rock salt MgO, Mn_Mg center, total magnetic moment 4 μB for q = +1 and 5 μB for q = 0 by r2SCAN (remark: such barriers missed their lab check, and real ones can be far lower) -> Marcus activation energy for electron capture by the defect in charge state +1 0.58 eV, Marcus activation energy for hole capture by the defect in charge state 0 0.07 eV
amorphous oxide of In and Zn in the atomic ratio 1:5, O atom (bonded to 1 In and 3 Zn; 3.93 Å from the defect) at an O vacancy holding one H (charge -1; as H on metal; the missing O was bonded to 2 In and 2 Zn; nearest metals Zn at 1.8 Å, Zn at 2.0 Å, In at 2.3 Å, In at 2.7 Å and Zn at 3.4 Å) by LAK on r2SCAN geometries (remark: such values missed their lab check; a learned potential made the glass; it may ionize in a larger cell; metals trap two of the electrons, and in HSE06 such forms are almost never as stable as charge +1) -> ¹⁷O quadrupole coupling C_Q (eQV_zz/h) 1.42 MHz
interstitial O at the interfaces of SiO2 on both polar surfaces of GaN, 0.2 Å into the GaN from interface 1, the Ga face, (0001), of GaN against SiO2, bonded to 2 Ga + 1 N at charge +2, bonded to 3 Ga at charge -2 by HSE06 (remark: one site in one model; this method missed its lab check) -> isotropic HFCC (14N) of the atom with the largest spin population, charge state +1 36.5 MHz
a-In–Ga–Zn–O with cation ratio In:Ga:Zn = 1:4:1, Ga atom (bonded to 5 O; 2.53 Å from the defect) at interstitial H (charge +1; as a hydroxyl; nearest metals Ga at 2.5 Å, Ga at 2.5 Å, Ga at 2.8 Å, Ga at 2.8 Å and In at 3.0 Å) by HSE06 on r2SCAN geometries (remark: such values missed their lab check; a learned potential made the glass) -> ⁷¹Ga quadrupolar coupling constant C_Q -24.7 MHz
low-cristobalite SiO2(101) covered with OCH3 at an areal density of 4.9 nm⁻², Si atom (in C3H9Si; bonded to 3 C, and to O of the surface) of reacted SiMe3(NMe2) (split into C3H9Si (on O) and C3H9N (with CH3 from the slab, with no bond to the surface)), adsorbed at an areal density of 0.61/nm² by HSE06 ΔSCF on r2SCAN+rVV10 geometries (remark: its lab check passed, but had no case like this; other products may be lower) -> Si 2p3/2 core-level binding energy (CLBE, from the surface's pre-adsorption vacuum level, aligned to one measured peak) 105.55 eV, EB(Si 2p3/2) − EB(substrate Si 2p3/2) -2.07 eV
single Mn atom adsorbed on V(110) by PBEsol (remark: the same calculation in r2SCAN+rVV10 missed its lab check on barriers; functionals disagree on its spin) -> activation energy for adatom hopping along the easiest direction 0.201 eV
amorphous oxide of Ga and Zn in the atomic ratio 1:5, O atom (of a hydroxyl; neighbours Ga at 1.93 Å (which has 4 O), Zn at 2.07 Å (4 O), Zn at 2.31 Å (5 O); H at 0.969 Å; 0.97 Å from the defect) at interstitial H (charge +1; as a hydroxyl; nearest metals Ga at 2.5 Å, Zn at 2.6 Å, Zn at 2.9 Å, Zn at 2.9 Å and Zn at 3.0 Å) by LAK ΔSCF on r2SCAN geometries (remark: a learned potential made the glass; without the cell's charged background, about 0.2 eV higher per unit of positive charge) -> O 1s chemical shift in binding energy, referenced to the average of all O sites in the defect-free film 2.37 eV
Si-H/NH-terminated β-Si3N4(0001) at 6.0 and 6.0 nm⁻² respectively, etch step (*N)2(*NH)SiH + H2O(g) → (*N)2SiH(OH)···*NH2 (H2O adding across the Si-N back bond (to *NH)), simulation box with 1.50 nm² in-plane area by RPBE//r2SCAN+rVV10 (remark: r2SCAN+rVV10 missed its lab check on barriers) -> forward barrier from the adsorbed state 1.64 eV, transition-state energy relative to the separated reactants 1.68 eV, reverse activation barrier 0.66 eV, effective activation energy Ea,eff (greatest rise from any state to any later state) 1.68 eV
clean (100) surface of germanium with p(2×2) ordering of buckled dimers, surface Ge atom (bonded to 3 Ge, and to O of the adsorbate; 0.7 Å below the adsorbate-free surface's top heavy atom) beside intact adsorbed H2O, adsorbed at an areal density of 0.78/nm² by HSE06 ΔSCF on r2SCAN+rVV10 geometries (remark: a 3p hole stands in for the 3d one) -> Ge 3d5/2 core-level binding energy (CLBE, from the surface's pre-adsorption vacuum level, aligned to one measured peak) 34.38 eV, EB(Ge 3d5/2) − EB(substrate Ge 3d5/2) 0.56 eV
an O vacancy near the interface of amorphous HfO2 on amorphous InGaZnO4, 0.8 Å into the amorphous InGaZnO4 from interface 1 by HSE06 (remark: one site in one model; one charge is only metastable; a nearby site is lower; a lower state of another sort isn't counted; includes a wider rearrangement of the stack; a lower structure may be missing; this method missed its lab check) -> +2/+1 CTL referenced to the VBM of amorphous InGaZnO4 4.77 eV
gaseous PbCl3, name: lead trichloride by binary-encounter-Bethe (BEB) theory on G0W0 levels//ωB97X-D3(BJ) (remark: not checked against measurements; too low, as an outer core shell is left out) -> Maxwellian electron-impact ionization rate coefficient at Te = 2 eV 3.1e-16 m³/s, Maxwellian electron-impact ionization rate coefficient at Te = 3 eV 3e-15 m³/s, Maxwellian electron-impact ionization rate coefficient at Te = 5 eV 2.1e-14 m³/s, Maxwellian electron-impact ionization rate coefficient at Te = 10 eV 1.1e-13 m³/s
SiH2Cl2 adsorbed on hydroxylated α-Al2O3(1-102), with 4.1 terminal OH and 4.1 bridging OH per nm², coverage 0.82 per nm², intact by r2SCAN+rVV10 (remark: at best metastable, as a reacted form is lower in r2SCAN+rVV10) -> net QTAIM charge of the adsorbate -0.01 e, vacuum level shift ΔE_vac due to adsorption 0.28 eV